crystal & space group & functional & remark & ΔH$_{mix}$ relative to CsCuAs (C2/m) and CsNiAs (C2/m) [meV atom⁻¹] \\
\hline
As4 Cs4 Cu1 Ni3 & P1, triclinic & r²SCAN+rVV10 & doubtful: it includes the strain energy of another functional's geometry & 1.373 \\